Task: estimate the AM05 result for Sr₂SiO₄ (space group I4/mmm) (remark: without LO-TO splitting).
Answer: highest optical phonon frequency at Γ 606 1/cm